Relaxed structures from a DFT study of La on C's site in SiC (P63mc); 4H polytype, hexagonal (h) C site, La relaxed off the site

They can include metastable forms, forms that only their symmetry keeps from distorting, and reference structures, such as a clean host or a free molecule. Many lattices were held, and may come from another functional.

A supercell with the defect (35 C, 1 La and 36 Si atoms, charge +3), relaxed in r2SCAN:
72
Lattice="9.228 0 0 4.614 7.9917 0 0 0 10.0714" pbc="T T T"
Si 6.169 5.335 0.028
Si 10.758 7.983 0.018
C 1.673 2.739 1.779
C 0.039 0.043 1.925
C 3.094 0.005 1.877
C 6.17 0.007 1.91
C 4.662 2.676 1.873
C 7.749 2.672 1.928
C 6.178 5.34 1.903
C 9.244 5.336 1.877
C 3.115 5.359 1.874
Si 9.409 1.878 2.282
Si 3.142 1.779 2.46
Si 6.18 1.783 2.505
Si 4.636 4.449 2.491
Si 7.716 4.456 2.506
Si 10.805 4.491 2.46
Si 6.181 7.114 2.506
Si 9.239 7.107 2.507
Si 12.328 7.119 2.505
C 10.768 4.491 4.35
C 3.12 1.748 4.351
C 6.109 1.757 4.427
C 4.604 4.43 4.387
C 7.713 4.475 4.396
C 6.195 7.106 4.395
C 9.21 7.091 4.401
C 12.269 7.073 4.427
La 8.613 1.419 4.935
Si 1.734 2.777 4.904
Si 3.086 0.002 5.044
Si 4.559 2.659 5.043
Si 3.05 5.28 5.043
Si 6.171 5.338 5.024
Si 9.238 5.332 5.044
Si 10.695 7.948 5.077
Si 6.918 3.15 5.352
Si 4.651 7.078 5.352
C 10.694 2.618 6.806
C 4.574 2.642 6.93
C 9.212 5.318 6.913
C 12.268 5.299 6.93
C 7.677 7.978 6.913
C 10.732 7.969 6.941
C 7.617 2.654 6.99
C 6.145 5.32 6.955
C 13.799 7.928 6.991
Si 1.536 0.856 7.538
Si 3.04 3.527 7.522
Si 9.203 3.561 7.538
Si 7.616 0.841 7.629
Si 4.584 0.874 7.573
Si 6.077 3.561 7.646
Si 4.586 6.14 7.645
Si 7.686 6.21 7.567
Si 10.742 6.192 7.574
C 1.541 0.893 9.422
C 9.237 3.547 9.423
C 3.097 3.56 9.397
C 7.693 6.214 9.447
C 4.618 0.885 9.454
C 7.689 0.884 9.483
C 6.153 3.557 9.499
C 4.623 6.208 9.497
C 10.769 6.215 9.454
Si 1.577 2.683 9.989
Si 0.014 0.007 10.067
Si 4.617 2.659 10.067
Si 7.707 2.666 10.068
Si 3.077 5.327 10.066
Si 9.23 5.33 10.059
Si 7.696 7.987 10.059

A supercell with the defect (127 C, 1 La and 128 Si atoms, charge +3), relaxed in r2SCAN:
256
Lattice="12.304 0 0 6.152 10.6556 0 0 0 20.1428" pbc="T T T"
C 1.666 2.738 1.789
C 0.039 0.036 1.933
C 3.098 0.004 1.879
C 6.171 0.009 1.884
C 9.25 0.013 1.912
C 4.663 2.682 1.86
C 7.723 2.676 1.888
C 10.817 2.679 1.934
C 6.17 5.338 1.875
C 9.243 5.337 1.88
C 12.319 5.345 1.879
C 3.116 5.361 1.861
C 4.641 8.014 1.888
C 7.705 8 1.88
C 10.783 8.001 1.88
C 13.859 8.004 1.884
Si 12.476 1.874 2.295
Si 3.15 1.784 2.46
Si 6.179 1.783 2.499
Si 9.245 1.789 2.514
Si 4.637 4.453 2.495
Si 7.702 4.454 2.498
Si 10.781 4.471 2.505
Si 13.885 4.5 2.46
Si 6.17 7.107 2.498
Si 9.248 7.115 2.487
Si 12.319 7.121 2.506
Si 15.399 7.124 2.498
Si 7.725 9.765 2.504
Si 10.788 9.773 2.506
Si 13.851 9.773 2.509
Si 16.938 9.776 2.514
C 3.154 1.755 4.357
C 6.136 1.768 4.398
C 9.16 1.77 4.442
C 4.613 4.44 4.4
C 7.677 4.454 4.406
C 10.749 4.529 4.401
C 13.861 4.517 4.357
C 6.158 7.087 4.406
C 9.258 7.122 4.387
C 12.306 7.11 4.405
C 15.365 7.096 4.399
C 7.76 9.708 4.4
C 16.88 9.714 4.441
C 10.773 9.767 4.405
C 13.825 9.758 4.408
Si 1.765 2.793 4.91
La 11.693 1.429 4.969
Si 4.635 2.667 5.029
Si 3.088 5.345 5.029
Si 6.134 5.318 5.047
Si 9.18 5.42 5.038
Si 12.31 5.352 5.039
Si 7.746 7.904 5.038
Si 10.784 8.002 5.039
Si 13.832 7.983 5.04
Si 9.253 10.649 5.038
Si 12.291 10.652 5.04
Si 7.591 2.673 5.06
Si 4.572 7.902 5.06
Si 15.304 10.612 5.085
Si 9.977 3.181 5.341
Si 6.207 9.72 5.338
C 13.762 2.618 6.809
C 4.58 2.649 6.911
C 6.126 5.313 6.932
C 9.201 5.34 6.939
C 12.281 5.322 6.914
C 15.349 5.307 6.911
C 16.881 7.947 6.95
C 7.686 7.963 6.938
C 10.753 7.984 6.921
C 13.822 7.978 6.923
C 9.211 10.639 6.914
C 12.282 10.645 6.923
C 15.339 10.632 6.949
C 7.632 2.654 6.95
C 10.675 2.671 6.989
C 6.112 10.574 6.988
Si 3.041 3.532 7.526
Si 10.685 0.841 7.635
Si 1.53 0.852 7.551
Si 4.595 0.876 7.563
Si 7.642 0.877 7.586
Si 6.098 3.543 7.582
Si 9.126 3.578 7.647
Si 12.268 3.564 7.551
Si 4.58 6.174 7.582
Si 7.658 6.197 7.589
Si 10.747 6.219 7.572
Si 13.821 6.205 7.563
Si 6.123 8.779 7.646
Si 15.347 8.844 7.586
Si 9.221 8.862 7.572
Si 12.286 8.87 7.566
C 1.511 0.875 9.431
C 4.593 0.874 9.445
C 3.037 3.529 9.419
C 12.279 3.534 9.431
C 13.82 6.203 9.445
C 7.668 0.879 9.464
C 10.742 0.874 9.478
C 6.12 3.541 9.461
C 9.189 3.551 9.496
C 4.589 6.193 9.46
C 7.666 6.202 9.466
C 10.745 6.204 9.453
C 6.132 8.846 9.496
C 9.208 8.867 9.453
C 12.286 8.869 9.45
C 15.361 8.864 9.463
Si 4.584 2.649 10.076
Si 13.817 2.649 10.074
Si 7.653 2.652 10.106
Si 10.743 2.661 10.094
Si 6.128 5.314 10.097
Si 9.208 5.331 10.106
Si 12.286 5.32 10.079
Si 15.352 5.309 10.076
Si 7.683 7.973 10.106
Si 10.752 7.983 10.086
Si 13.82 7.978 10.087
Si 16.89 7.965 10.106
Si 9.212 10.644 10.079
Si 12.282 10.643 10.087
Si 15.349 10.637 10.103
Si 18.442 10.637 10.094
C 4.597 2.658 11.956
C 7.674 2.658 11.975
C 10.755 2.659 11.965
C 13.827 2.656 11.952
C 6.141 5.321 11.97
C 9.217 5.326 11.976
C 12.292 5.319 11.957
C 15.366 5.316 11.956
C 7.683 7.984 11.976
C 10.755 7.986 11.964
C 13.83 7.984 11.963
C 16.905 7.981 11.975
C 12.291 10.649 11.964
C 15.368 10.649 11.972
C 18.446 10.648 11.965
C 9.214 10.65 11.957
Si 3.064 1.771 12.592
Si 6.138 1.77 12.598
Si 9.217 1.772 12.602
Si 12.295 1.771 12.597
Si 4.603 4.434 12.595
Si 7.68 4.436 12.605
Si 10.758 4.437 12.601
Si 13.832 4.433 12.592
Si 6.144 7.098 12.605
Si 9.223 7.101 12.609
Si 12.295 7.098 12.596
Si 15.368 7.095 12.598
Si 7.684 9.763 12.601
Si 10.757 9.763 12.596
Si 13.83 9.761 12.601
Si 16.909 9.761 12.602
C 3.077 1.777 14.48
C 6.154 1.776 14.484
C 9.23 1.777 14.488
C 12.306 1.778 14.484
C 4.615 4.441 14.482
C 7.692 4.441 14.49
C 10.768 4.441 14.488
C 13.843 4.441 14.48
C 6.153 7.106 14.49
C 9.23 7.106 14.494
C 12.305 7.105 14.484
C 15.38 7.106 14.484
C 7.691 9.77 14.488
C 10.767 9.769 14.485
C 13.843 9.769 14.488
C 16.92 9.77 14.488
Si 0.001 0.002 15.107
Si 3.078 0.002 15.104
Si 6.153 0.001 15.107
Si 9.23 0.001 15.11
Si 1.541 2.666 15.102
Si 4.617 2.664 15.1
Si 7.692 2.664 15.108
Si 10.768 2.665 15.107
Si 3.077 5.331 15.1
Si 6.153 5.329 15.106
Si 9.23 5.328 15.11
Si 12.306 5.33 15.104
Si 4.615 7.994 15.108
Si 7.691 7.994 15.11
Si 10.769 7.994 15.108
Si 13.843 7.993 15.107
C 0.009 0.008 16.997
C 3.086 0.005 16.992
C 6.163 0.005 16.996
C 9.238 0.006 17
C 1.551 2.672 16.991
C 4.63 2.667 16.984
C 7.703 2.667 16.997
C 10.777 2.668 16.997
C 3.087 5.34 16.984
C 6.161 5.333 16.992
C 9.237 5.331 16.998
C 12.313 5.335 16.992
C 4.623 8.002 16.997
C 7.697 7.998 16.998
C 10.776 7.997 16.995
C 13.851 7.998 16.996
Si 1.551 0.893 17.608
Si 4.625 0.893 17.613
Si 7.7 0.892 17.621
Si 10.775 0.893 17.619
Si 3.1 3.565 17.592
Si 6.166 3.557 17.612
Si 9.24 3.556 17.618
Si 12.314 3.56 17.608
Si 4.626 6.225 17.612
Si 7.699 6.221 17.616
Si 10.775 6.222 17.616
Si 13.852 6.223 17.613
Si 6.162 8.888 17.618
Si 9.238 8.884 17.616
Si 12.313 8.885 17.618
Si 15.388 8.886 17.621
C 1.559 0.901 19.512
C 4.63 0.896 19.513
C 7.707 0.894 19.524
C 10.782 0.897 19.531
C 3.123 3.579 19.477
C 6.18 3.562 19.509
C 9.25 3.558 19.526
C 12.326 3.563 19.512
C 4.637 6.234 19.509
C 7.705 6.224 19.513
C 10.778 6.224 19.514
C 13.858 6.225 19.513
C 6.169 8.895 19.526
C 9.242 8.886 19.514
C 12.318 8.887 19.517
C 15.394 8.89 19.524
Si 0.023 0.017 20.12
Si 3.097 0.004 20.12
Si 6.167 0.006 20.13
Si 9.242 0.008 20.14
Si 1.597 2.698 20.056
Si 4.646 2.678 20.11
Si 7.711 2.671 20.13
Si 10.793 2.675 20.12
Si 3.104 5.349 20.11
Si 6.17 5.338 20.121
Si 9.243 5.34 20.126
Si 12.318 5.344 20.121
Si 4.631 8.005 20.13
Si 7.708 7.998 20.125
Si 10.782 8.001 20.126
Si 13.855 8.001 20.13

A supercell with the defect (35 C, 1 La and 36 Si atoms, charge +3), relaxed in HSE06 with r2SCAN's correction to the forces for the k-mesh:
72
Lattice="9.2062 0 0 4.6031 7.9728 0 0 0 10.0483" pbc="T T T"
Si 0.005 0.007 0.005
Si 4.595 2.651 0
Si 7.682 2.657 0.006
Si 6.146 5.321 0.036
Si 12.266 5.311 -0.001
Si 10.723 7.962 0.024
C 1.669 2.735 1.778
C 0.034 0.049 1.933
C 3.081 0.004 1.874
C 6.151 0.007 1.912
C 4.649 2.671 1.874
C 7.731 2.664 1.935
C 3.105 5.348 1.874
C 6.158 5.328 1.907
C 9.217 5.323 1.875
Si 9.392 1.881 2.29
Si 3.135 1.776 2.457
Si 6.164 1.782 2.507
Si 4.622 4.44 2.493
Si 7.697 4.448 2.506
Si 10.778 4.486 2.457
Si 6.165 7.101 2.507
Si 9.215 7.092 2.505
Si 12.297 7.106 2.507
C 3.111 1.747 4.341
C 10.74 4.485 4.34
C 6.095 1.762 4.426
C 4.597 4.428 4.385
C 7.696 4.468 4.391
C 6.179 7.097 4.39
C 9.187 7.079 4.394
C 12.242 7.06 4.425
La 8.579 1.414 4.934
Si 1.715 2.766 4.879
Si 3.075 0.006 5.037
Si 4.539 2.655 5.033
Si 6.162 5.334 5.008
Si 9.213 5.322 5.036
Si 12.241 5.266 5.033
Si 10.665 7.931 5.07
Si 6.896 3.148 5.347
Si 4.638 7.062 5.346
C 10.657 2.608 6.782
C 4.558 2.636 6.916
C 6.122 5.305 6.936
C 9.184 5.305 6.901
C 12.234 5.286 6.916
C 10.7 7.949 6.93
C 7.652 7.959 6.901
C 7.588 2.646 6.978
C 13.757 7.905 6.978
Si 1.52 0.851 7.522
Si 3.02 3.514 7.502
Si 9.17 3.547 7.522
Si 7.588 0.836 7.619
Si 4.564 0.87 7.56
Si 6.051 3.551 7.64
Si 4.566 6.12 7.638
Si 7.657 6.191 7.552
Si 10.709 6.173 7.56
C 1.524 0.886 9.403
C 4.595 0.879 9.436
C 3.078 3.546 9.375
C 9.203 3.533 9.404
C 7.661 6.194 9.428
C 10.732 6.195 9.437
C 7.659 0.877 9.468
C 6.128 3.544 9.487
C 4.6 6.19 9.485
Si 1.565 2.675 9.968
Si 9.199 5.315 10.038
Si 7.668 7.966 10.038

A supercell with the defect (35 C, 1 La and 36 Si atoms, charge +3), relaxed in PBEsol with r2SCAN's correction to the forces for the k-mesh:
72
Lattice="9.2371 0 0 4.6185 7.9995 0 0 0 10.0796" pbc="T T T"
Si 0.003 0.006 0.003
Si 4.61 2.659 0
Si 7.707 2.665 0.005
Si 6.167 5.339 0.036
Si 12.306 5.328 -0.001
Si 10.758 7.988 0.024
C 1.671 2.742 1.786
C 0.032 0.043 1.93
C 3.09 0.003 1.88
C 6.17 0.006 1.917
C 4.664 2.679 1.88
C 7.752 2.673 1.934
C 6.179 5.345 1.913
C 9.247 5.34 1.88
C 3.115 5.365 1.881
Si 9.414 1.88 2.303
Si 3.143 1.782 2.463
Si 6.186 1.786 2.515
Si 4.638 4.455 2.499
Si 7.722 4.46 2.511
Si 10.813 4.499 2.463
Si 6.183 7.126 2.511
Si 9.245 7.116 2.512
Si 12.338 7.131 2.514
C 3.122 1.752 4.355
C 6.122 1.764 4.436
C 4.618 4.445 4.398
C 7.726 4.478 4.403
C 10.775 4.504 4.352
C 6.197 7.13 4.402
C 9.218 7.104 4.407
C 12.283 7.094 4.435
Si 1.73 2.783 4.91
La 8.626 1.429 4.968
Si 4.556 2.662 5.048
Si 12.283 5.287 5.048
Si 6.183 5.354 5.022
Si 3.086 0.007 5.053
Si 9.245 5.341 5.053
Si 10.705 7.961 5.084
Si 6.914 3.158 5.365
Si 4.649 7.082 5.365
C 10.695 2.618 6.81
C 4.575 2.644 6.937
C 9.215 5.322 6.923
C 12.276 5.305 6.937
C 7.677 7.985 6.923
C 7.616 2.654 7.002
C 6.145 5.324 6.952
C 13.803 7.935 7.002
C 10.735 7.975 6.951
Si 1.525 0.854 7.547
Si 3.031 3.525 7.525
Si 9.202 3.559 7.547
Si 7.613 0.839 7.64
Si 4.58 0.873 7.583
Si 7.683 6.212 7.575
Si 10.745 6.194 7.584
Si 6.072 3.563 7.663
Si 4.582 6.14 7.66
C 1.529 0.888 9.433
C 9.233 3.544 9.434
C 3.088 3.558 9.405
C 4.61 0.881 9.466
C 7.683 0.879 9.497
C 6.148 3.557 9.517
C 4.616 6.209 9.513
C 7.687 6.214 9.456
C 10.767 6.215 9.466
Si 1.568 2.682 10.001
Si 9.229 5.332 10.069
Si 7.692 7.993 10.068
